First-principles data

Within r2SCAN, intermetallic Mg₃Ta₂Al₁₈ (Fd3̄m) is found to have a plasma frequency of 2.38 eV, a Fermi-surface rms average of vF of 3.45 ×10⁵ m/s and a resistivity–mean free path product (ρλ) of 33.1 ×10⁻¹⁶ Ω m². In₁₄BiSb (indium bismuth antimonide) (Amm2) was studied in r2SCAN, where its plasma frequency equals 5.74 eV, its Fermi-surface rms average of vF equals 9.15 ×10⁵ m/s, its resistivity–mean free path product (ρλ) equals 14.8 ×10⁻¹⁶ Ω m², its smallest intraband plasma frequency equals 5.17 eV, its maximum plasma energy ħω_p equals 6.24 eV and its ρ0λ along the best axis equals 13.5 ×10⁻¹⁶ Ω m². La2V2N5 (C2/m) was studied in r2SCAN, where its plasma frequency equals 2.24 eV, its Fermi-surface rms average of vF equals 2.89 ×10⁵ m/s, its resistivity–mean free path product (ρλ) equals 29.7 ×10⁻¹⁶ Ω m², its smallest intraband plasma frequency equals 1.24 eV, its maximum plasma energy ħω_p equals 2.80 eV and its ρ0λ along the best axis equals 19.7 ×10⁻¹⁶ Ω m². intermetallic LaPdAuSn₂ (I4̄m2) was studied in r2SCAN, where its plasma frequency equals 5.27 eV, its Fermi-surface rms average of vF equals 8.14 ×10⁵ m/s, its resistivity–mean free path product (ρλ) equals 15.0 ×10⁻¹⁶ Ω m², its smallest intraband plasma frequency equals 4.78 eV, its maximum plasma energy ħω_p equals 6.13 eV and its ρ0λ along the best axis equals 11.5 ×10⁻¹⁶ Ω m². Within r2SCAN, Ta₁₀Al₆B (tantalum aluminum boride) (P3̄1m) is found to have a plasma frequency of 2.79 eV, a Fermi-surface rms average of vF of 2.89 ×10⁵ m/s, a resistivity–mean free path product (ρλ) of 20.9 ×10⁻¹⁶ Ω m², a smallest intraband plasma frequency of 2.15 eV, a maximum plasma energy ħω_p of 3.76 eV and a ρ0λ along the best axis of 12.7 ×10⁻¹⁶ Ω m². Within r2SCAN, intermetallic Ba₈SrPt₄ (C2/m) is found to have a plasma frequency of 1.76 eV, a Fermi-surface rms average of vF of 3.29 ×10⁵ m/s, a resistivity–mean free path product (ρλ) of 54.2 ×10⁻¹⁶ Ω m², a smallest intraband plasma frequency of 1.44 eV, a maximum plasma energy ħω_p of 2.03 eV and a ρ0λ along the best axis of 40.9 ×10⁻¹⁶ Ω m². Within r2SCAN, intermetallic La₁₁Ni₄Sn₆ (C2/m) is found to have a plasma frequency of 1.22 eV, a Fermi-surface rms average of vF of 1.91 ×10⁵ m/s, a resistivity–mean free path product (ρλ) of 70.4 ×10⁻¹⁶ Ω m², a smallest intraband plasma frequency of 0.67 eV, a maximum plasma energy ħω_p of 1.57 eV and a ρ0λ along the best axis of 48.8 ×10⁻¹⁶ Ω m². Within r2SCAN, Ta5Ru6In (P2/m) is found to have a plasma frequency of 3.36 eV, a Fermi-surface rms average of vF of 3.28 ×10⁵ m/s, a resistivity–mean free path product (ρλ) of 15.2 ×10⁻¹⁶ Ω m², a smallest intraband plasma frequency of 2.59 eV, a maximum plasma energy ħω_p of 4.50 eV and a ρ0λ along the best axis of 8.77 ×10⁻¹⁶ Ω m². Within r2SCAN, intermetallic BaIn (Cmmm) is found to have a plasma frequency of 3.59 eV, a Fermi-surface rms average of vF of 5.65 ×10⁵ m/s, a resistivity–mean free path product (ρλ) of 22.7 ×10⁻¹⁶ Ω m², a smallest intraband plasma frequency of 2.17 eV, a maximum plasma energy ħω_p of 4.61 eV and a ρ0λ along the best axis of 14.7 ×10⁻¹⁶ Ω m². Within r2SCAN, intermetallic ScZrFe₁₀ (Pmmm) is found to have a plasma frequency of 4.24 eV, a Fermi-surface rms average of vF of 4.40 ×10⁵ m/s, a resistivity–mean free path product (ρλ) of 13.6 ×10⁻¹⁶ Ω m², a smallest intraband plasma frequency of 3.85 eV, a maximum plasma energy ħω_p of 4.72 eV and a ρ0λ along the best axis of 10.4 ×10⁻¹⁶ Ω m². intermetallic CoIr₃ (Pmmm) was studied in r2SCAN, where its plasma frequency equals 4.35 eV, its Fermi-surface rms average of vF equals 3.44 ×10⁵ m/s, its resistivity–mean free path product (ρλ) equals 9.94 ×10⁻¹⁶ Ω m², its smallest intraband plasma frequency equals 4.08 eV, its maximum plasma energy ħω_p equals 4.54 eV and its ρ0λ along the best axis equals 9.61 ×10⁻¹⁶ Ω m². Within r2SCAN, intermetallic Y₁₂Co₆Ga (Im3̄) is found to have a plasma frequency of 1.27 eV, a Fermi-surface rms average of vF of 1.48 ×10⁵ m/s, a resistivity–mean free path product (ρλ) of 49.3 ×10⁻¹⁶ Ω m² and a transport spin polarization Pt of -29 %. Within r2SCAN, LiPd3Al (Cmcm) is found to have a plasma frequency of 6.16 eV, a Fermi-surface rms average of vF of 8.97 ×10⁵ m/s, a resistivity–mean free path product (ρλ) of 12.3 ×10⁻¹⁶ Ω m², a smallest intraband plasma frequency of 5.96 eV, a maximum plasma energy ħω_p of 6.47 eV and a ρ0λ along the best axis of 11.2 ×10⁻¹⁶ Ω m². Within r2SCAN, intermetallic Y₆ScAl₂ (C2/m) is found to have a plasma frequency of 1.71 eV, a Fermi-surface rms average of vF of 2.04 ×10⁵ m/s, a resistivity–mean free path product (ρλ) of 38.2 ×10⁻¹⁶ Ω m², a smallest intraband plasma frequency of 1.09 eV, a maximum plasma energy ħω_p of 2.35 eV and a ρ0λ along the best axis of 22.7 ×10⁻¹⁶ Ω m². Br₂Cl₄IrTl₂ (C2/m) was studied in r2SCAN+rVV10, where its plasma frequency equals 1.44 eV, its Fermi-surface rms average of vF equals 1.84 ×10⁵ m/s, its resistivity–mean free path product (ρλ) equals 45.7 ×10⁻¹⁶ Ω m², its smallest intraband plasma frequency equals 1.39 eV, its maximum plasma energy ħω_p equals 1.49 eV and its ρ0λ along the best axis equals 44.5 ×10⁻¹⁶ Ω m². Within r2SCAN, Ca2Pt4CuAl3 (P-4m2) is found to have a plasma frequency of 4.18 eV, a Fermi-surface rms average of vF of 5.88 ×10⁵ m/s, a resistivity–mean free path product (ρλ) of 17.3 ×10⁻¹⁶ Ω m², a smallest intraband plasma frequency of 3.96 eV, a maximum plasma energy ħω_p of 4.29 eV and a ρ0λ along the best axis of 15.9 ×10⁻¹⁶ Ω m².